{"formula": "KPrP₄O₁₂", "sg": "P2₁", "xc": "DFT (r2SCAN)", "ωLO,max [cm⁻¹]": 1328}
{"formula": "PtSn₃S₈", "sg": "R3̄m", "xc": "r²SCAN and r²SCAN+rVV10", "ωLO,max [cm⁻¹]": 343}
{"formula": "Bi₆MoO₁₂", "sg": "R3̄", "case": "holes in the valence band", "xc": "HSE06 with spin–orbit coupling", "peak relaxation-time-normalized power factor at 300 K [×10¹⁰ W/(m K² s)]": 9.6, "peak relaxation-time-normalized power factor at 600 K [×10¹⁰ W/(m K² s)]": 24, "peak relaxation-time-normalized power factor at 900 K [×10¹⁰ W/(m K² s)]": 31}
{"formula": "Zn(OH)F (zinc hydroxyfluoride)", "sg": "Pnma", "xc": "DFT (r2SCAN)", "mean vibrational wavenumber of the Zn sublattice [cm⁻¹]": 177, "mean vibrational wavenumber of the O sublattice [cm⁻¹]": 445, "mean vibrational wavenumber of the H sublattice [cm⁻¹]": 1675, "mean vibrational wavenumber of the F sublattice [cm⁻¹]": 258}